Simulation summary

Compound	Space group	Functional	Cell volume per atom [Å³ per atom]
Al24TiB7N32	P1	r²SCAN	9.7
Bi4As2Se3	P-3m1	r2SCAN+rVV10	28.7